Simulation summary

An In atom (neighbours O at 2.05, 2.11, 2.16, 2.17 and 2.18 Å; nearest metal Zn at 3.06 Å; 2.52 Å from the defect) at interstitial H (charge +1; as a hydroxyl; nearest metals In at 2.5 Å, Ga at 2.7 Å, In at 2.7 Å, In at 2.8 Å and In at 3.1 Å) in amorphous multicomponent oxide with In, Ga and Zn cations in a mole ratio of 2:1:1 was studied in r²SCAN ΔSCF (remark: not checked against measurements; a learned potential made the glass; without the cell's charged background, about 0.2 eV higher per unit of positive charge), where its E_B(In 3d) − ⟨E_B(In 3d, defect-free film)⟩ equals 0.55 eV.

the gas-phase dissociative electron attachment e⁻ + Hf(NEt2)2 → Hf(NEt2) + NEt2⁻ was studied in B2GP-PLYP-D3(BJ)//ωB97X-D3(BJ) (remark: not checked against measurements), where its thermochemical reaction threshold ΔE(0 K) equals 3.24 eV.

La in place of Al at the 180° domain wall on (21-30) in wurtzite AlN (an IDB* with a kink every 2½ cells, whose step moves those kinks, charge 0, one defect per 82 Å² of wall) was studied in PBEsol on r²SCAN+rVV10 geometries (remark: not checked against measurements; a deeper place may be missing), where its domain-wall binding energy of the defect (positive = bound) equals 0.064 eV.

Within r²SCAN-D4//ωB97X-D3(BJ), the gas-phase dissociation Mo(O)Me → MoO + CH3 (remark: not checked against measurements) is found to have a bond dissociation energy (BDE) at 0 K of 2.70 eV.

Sb_6/α-Al2O3(0001) (clean surface) (lowest form found, unreacted with the surface) was studied in HSE06+D3(BJ)//r²SCAN+rVV10 (remark: the same calculation in r2SCAN+rVV10 missed its lab check), where its cluster binding energy per atom vs. separated adatoms on the surface (positive = bound) equals 1.55 eV, its E_b/n relative to isolated gas-phase atoms (positive = bound) equals 2.74 eV and its E_frag (4 + 2 atoms, fragments adsorbed) equals 1.24 eV.

The reaction N-H* + MoO2Cl2 → N-MoO2Cl* + HCl at a full inhibitor layer of CF3COOH (bound by CF3COOH + NH2* → C2O2F3* + NH3; 3.4 per nm²), less one molecule per cell, on non-crystalline Si3N4 with 4.3 surface NH2 and 4.3 surface NH per square nanometer (1.16 nm² cell) was studied in rev-vdW-DF2//r²SCAN+rVV10 (remark: not checked against measurements; its edge-sharing tetrahedra may be unusually reactive; one patch of a glass that a learned potential made; the slab has a lower form), where its apparent activation energy relative to the separated reactants equals 0.33 eV, its activation barrier from the adsorbed state equals 1.11 eV, its reaction energy with the products still adsorbed, referenced to the separated reactants equals 0.32 eV and its reaction energy including product desorption, relative to the separated reactants equals 0.33 eV.

Within LAK, A15 V3Ir (space group No. 223) (r2SCAN structure) is found to have a ρλ at constant λ of 14.4 ×10⁻¹⁶ Ω m².

Within PBEsol on rescaled r²SCAN geometries (VASP), Bi on Ge's site at the extrinsic stacking fault on (111) in Ge (space group Fd-3m) (charge 0, with its carrier, as in a heavily doped crystal, relative to its site in the bulk) (remark: not checked against measurements) is found to have a site energy ΔE in a cubic (ABC) stacking environment, 1.2 Å from the central plane of the planar defect of -0.001 eV, a site energy at 2.0 Å from the fault center (hexagonal stacking) of -0.058 eV and a site energy at 4.5 Å from the fault center (hexagonal stacking) of -0.067 eV.

Within RPBE//r²SCAN+rVV10, the (-111) surface of monoclinic HfO2, bare at first, after ligand exchange of 5.3 O per nm² at a ratio of 2 F per O (1.31 nm² cell) is found to have a change in the vacuum level from the unmodified surface, with potentials aligned deep in the slab of 1.54 eV.

Within ωB97X-D3(BJ), gaseous AsO2Br⁻ (doublet, anion of: bromodioxoarsenic) is found to have a harm. freq. (mode 1/6, ascending) of 162 cm-1, a harm. freq. (mode 2/6, ascending) of 166 cm-1, a harm. freq. (mode 3/6, ascending) of 262 cm-1, a harm. freq. (mode 4/6, ascending) of 320 cm-1, a harm. freq. (mode 5/6, ascending) of 894 cm-1 and a harm. freq. (mode 6/6, ascending) of 919 cm-1.

Within HSE06 ΔSCF on r²SCAN geometries, Al on Ga's site next to interstitial O in InGaZnO4 (space group P2/m) (Ga and Zn ordered in rows, charge +2, atom: Al with 5 O at 1.77 to 1.99 Å, part of the defect) (remark: such values missed their lab check, which had only other elements) is found to have an Al 2p core-level shift with respect to Al_Ga in the 0 charge state of 1.21 eV.

benzaldehyde adsorbed on amorphous SiO2 with 4.1 OH per nm² (coverage 0.69 per nm², intact) was studied in r²SCAN+rVV10 (remark: one small patch, and a learned potential made the glass; the surface is metastable, as it has a lower form; at best metastable, as a reacted form is lower in r2SCAN+rVV10), where its adsorption-induced deformation energy of the surface equals 0.24 eV, its adsorbate contribution to the deformation energy equals 0.06 eV, its interaction energy between the deformed adsorbate and the deformed surface equals -1.64 eV and its nonlocal vdW term of the adsorption energy equals -0.47 eV.

layer of H adatoms on the Si-terminated (111) surface of C54-phase TiSi2 (1.36 nm² cell) was studied in optB88-vdW//rev-vdW-DF2 (remark: not checked against measurements), where its E_form per adsorbate (mean, 0.7 nm⁻², H2(g) reference) equals -0.25 eV and its E_form per adsorbate (mean, 4.4 nm⁻², H2(g) reference) equals -0.22 eV.

Within rev-vdW-DF2, the reaction C2H4* + O* → CH2CH* + OH* on the Mo(111) surface (remark: this method missed its lab check) is found to have a reaction barrier referenced to the separately adsorbed reactants of 1.14 eV.

Within ωB97X-D3(BJ), gaseous SnEt2Cl⁻ (singlet, anion of: chlorodiethyltin) is found to have a zero point energy (ZPE) of 3.528 eV.

Ru65B35 (amorphous) (melt-quenched) was studied in r²SCAN on PBEsol geometries (remark: a learned potential made the glass), where its DOS at E_F equals 0.69 states/(eV atom).

Within harmonic transition-state theory on RPBE//rev-vdW-DF2, CHCHCHCHCHCH2CHC* → CHCHCHCHCHCHCHC* + H* on the Al-terminated θ-CuAl2(001) surface is found to have a log10 of the rate constant of the forward reaction in s⁻¹ at 200 °C of 3.9, a log10 of the rate constant of the forward reaction in s⁻¹ at 300 °C of 5.6, a log10 of the rate constant of the forward reaction in s⁻¹ at 400 °C of 6.8 and a log10 k_b (s⁻¹ per site, unit coverages) at 300 °C of 5.5.

Within B2GP-PLYP-D3(BJ)//ωB97X-D3(BJ), gaseous H2S (name: hydrogen sulfide) (remark: not checked against measurements) is found to have an adiabatic ionization potential of 10.29 eV.

Within a collision-limit estimate on r²SCAN-D4//PBE0-D3(BJ), the gas-phase reaction [Mg(NCO)2]2 → 2 Mg(NCO)2 (remark: not checked against measurements) is found to have an upper-bound log10 k(p→∞) at 200 °C, with k in s⁻¹ of -5.5, an upper-bound log10 k(p→∞) at 300 °C, with k in s⁻¹ of -1.5 and an upper-bound log10 k(p→∞) at 400 °C, with k in s⁻¹ of 1.3.

electron-impact dissociative attachment of SnH3I gas forming SnH3 and I⁻ was studied in CCSD(T)//ωB97X-D3(BJ) (remark: not checked against measurements), where its thermochemical reaction threshold ΔE(0 K) equals -0.21 eV.

Within r2SCAN meta-GGA, an O atom (bonded to 2 Ga and 1 Zn; 3.52 Å from the defect) at an O vacancy holding one H (charge +1; as H on metal; the missing O was bonded to 2 Ga and 1 Zn; nearest metals Zn at 1.9 Å, Ga at 2.1 Å, Ga at 2.2 Å, Ga at 3.2 Å and Zn at 3.2 Å) in amorphous Ga-Zn oxide (Ga:Zn = 1:1) (remark: not checked against measurements; a learned potential made the glass; without the cell's charged background, about 0.2 eV higher per unit of positive charge; with the core hole its sign may differ) is found to have an O 1s XPS binding energy shift (initial-state approximation) referenced to the mean of all O sites in the defect-free film of -0.58 eV and an O 1s BE shift (initial state only, same atom, defective minus pristine) of -0.31 eV.

the sublimation 1/2 Mn2(CO)10(s) → MnC5O5(g) (molecular crystal, space group C2/c, 2 formula units per primitive cell) was studied in rev-vdW-DF2 (remark: this method missed its lab check on differences between like compounds), where its ΔZPE of sublimation equals -5.9 kJ mol⁻¹.

SiH2CH3 adsorbed on the Ru(0001) surface was studied in RPBE//rev-vdW-DF2 (remark: the same calculation in rev-vdW-DF2 missed its lab check; a bond is so stretched that an adsorbate may be little more than its pieces), where its formation energy (gas-phase references: CH4, SiH4, H2) equals -1.71 eV.

the oxidative addition reaction RuH2(PF3)3 + H2 → RuH4(PF3)3 in the gas phase was studied in ωB97M-V//ωB97X-D3(BJ) (remark: this method missed its lab check on transition metals' reaction enthalpies; a species has a lower, rearranged form), where its ΔH of reaction at 298 K equals -63.5 kJ mol⁻¹, its Gibbs free energy change for the reaction at 100 °C and 1 bar equals -18.3 kJ mol⁻¹, its Gibbs free energy change for the reaction at 200 °C and 1 bar equals -5.9 kJ mol⁻¹, its Gibbs free energy change for the reaction at 300 °C and 1 bar equals 6.6 kJ mol⁻¹ and its Gibbs free energy change for the reaction at 400 °C and 1 bar equals 19.1 kJ mol⁻¹.

Within DFT-LDA, w-GaN:Y with Y at 4.17% of cation sites (stress-free, one quasi-random Ga46Y2N48 cell) (remark: not checked against measurements) is found to have a unit-cell edge length a of 3.177 Å and a c-axis lattice parameter of 5.163 Å.

An O atom (neighbours Ga at 1.95 Å (which has 5 O), In at 2.15 Å (6 O), In at 2.19 Å (5 O), In at 2.31 Å (6 O)) in amorphous multicomponent oxide with In, Ga and Zn cations in a mole ratio of 4:1:1 (defect-free, quenched sample 2, 1 eV broadening, energy scale calibrated to ZnO's measured peak) was studied in LAK with a full core hole on r²SCAN geometries (remark: not checked against measurements; a learned potential made the glass), where its absolute height of the 1st of 2 peaks in the oxygen K-edge absorption spectrum equals 0.98 Mb and its oxygen K-edge photoabsorption cross section at peak 2 of 2 equals 0.95 Mb.

Within PBEsol + defect scattering theory, a copper atom occupying a platinum lattice site (Cu_{Pt}) in PtSi (space group No. 62) (remark: not checked against measurements; the crystal distorts easily, so it may depend on the cell) is found to have a Tr(Δρ_0)/(3c) (c → 0) of 15.5 μΩ cm per at.%, an a-axis residual resistivity per atomic percent in the dilute limit of 15.0 μΩ cm per at.%, a dρ_0,b/dc (c → 0) of 10.9 μΩ cm per at.% and a residual resistivity increase per at.% of defects along [001], dilute limit of 20.4 μΩ cm per at.%.

the gas-phase dissociative electron attachment e⁻ + TeMe(NCO) → TeMe⁻ + NCO was studied in PBE0-D3(BJ)//ωB97X-D3(BJ) (remark: not checked against measurements), where its thermochemical reaction threshold ΔE(0 K) equals 0.96 eV.

Within rev-vdW-DF2, an ordered monolayer of the thiol C11H24S (R-SH → RS* + H*, R = undecyl, H* on a surface anion) on bare Cu2O(111) (3.23 molecules per nm², 1 per cell) (remark: this kind of calculation missed its lab check; a non-stoichiometric surface may be more stable; includes a rearrangement of the surface) is found to have a d_SAM (top uncoated-surface atom to top adsorbate atom, excl. H) of 10.4 Å.

Mg on Ti's site in rutile TiO2 (space group P42/mnm) (charge -1, spin 1/2, about Cs symmetry, nucleus: Mg with 6 O at 2.03 to 2.08 Å, part of the defect, 2.08 Å from the atom with the most spin) was studied in DD-PBE0 on HSE06 geometries (remark: this charge is never the stable one), where its ²⁵Mg quadrupolar coupling constant C_Q equals 2.50 MHz and its spin-up minus spin-down electron count in the atom's Voronoi cell equals -0.003 electrons.

Ge(GeH3)2(OH)-H oxidation at the Ge-H bond (Ge cluster model, oxidant: HO2⁻, solvent: water) (3 further explicit waters, etchant at 1 mol/L, one-step oxidation) was studied in r²SCAN-D4/SMD//B3LYP-D4 (remark: this method missed its lab check), where its Gibbs energy change ΔG for forming the prereaction complex from the separated reactants at 25 °C equals 5.5 kJ mol⁻¹, its G(TS) − G(separated reactants) at 25 °C for the step that forms Ge–O and H–O, breaks Ge–H and O–O and transfers 2 H equals 63.1 kJ mol⁻¹ and its G(product complex) − G(separated reactants) at 25 °C equals -365.4 kJ mol⁻¹.

A silicon atom occupying a nitrogen lattice site (Si_{N}) in ScAl7N8 (space group No. 8) (an ordered alloy, on the 2a site with 4 Al neighbours at a mean 1.94 Å, with the pure elements as reservoirs) was studied in rev-vdW-DF2 with HSE06 band edges (remark: not checked against measurements), where its energy of defect formation with the Fermi level at the gap centre equals 7.29 eV and its preferred defect charge q with the electron chemical potential at mid-gap equals 0.00 e.